Computed values

Q: What does r²SCAN give for BaPt2Cu2Au (#66)?
A: The bulk elastic modulus is 113 GPa.

Task: estimate the optPBE-vdW result for a (001) thin film of CoPt (with a thickness of about 7 Å).
Answer: work function φ 5.67 eV

Q: What does PET-OMat-S (machine-learned potential) give for the La2RuCo3 (10-10) surface (#194) (film 4.4 angstroms in thickness)?
A: The surface energy per unit area is 0.76 J/m2.

Q: What does HSE give for Hf substituting for Al (site 1 of 2) in D022 NbAl3 (I4/mmm) (1 in 27)?
A: The electronic DOS in a window of about ±0.4 eV centered on the Fermi energy is 0.128 states/eV per atom.